Computed values

| crystal | symmetry | system | functional | remark | shortest Zn-Te bond length at the Zn core [Å] | d<sub>max</sub>(Zn–Te) at the Zn core [Å] |
|---|---|---|---|---|---|---|
| ZnTe | F-43m | full 60° dislocation, 1/2⟨110⟩(111) slip system, line along ⟨110⟩, most stable core structure found, dipole array with a core–core distance of 20 Å | r2SCAN | not checked against measurements | 2.52 | 2.86 |